Computed values

formula & space group & system & method & remark & result \\
\hline
EuCoO3 & Pnma & (100) surface, 10.6 Å film & PBEsol & doubtful & net spin moment 0.98 μ_B/atom \\
Zn2MnPN4 & Fmm2 & Si substituting for P, 1 in 4 & r²SCAN & - & cell length a 6.301 angstrom; b 6.306 angstrom; lattice parameter c 8.626 angstrom; avg. dopant–NN distance (4 neighbors) 1.742 angstrom; ΔV/V (per-atom volumes) 0.290 % \\